Calculated properties

Al substituting for Ni at the asymmetric 35.4° grain boundary (1 -4 1)/(-11 -4 5) (Σ27) in CsCl-type NiAl, lowest arrangement found, 1.92 antisite atoms per nm² by RPBE (remark: not checked against measurements) => per-antisite average segregation energy relative to a bulk NiAl substitutional site (negative values favour segregation) -1.49 eV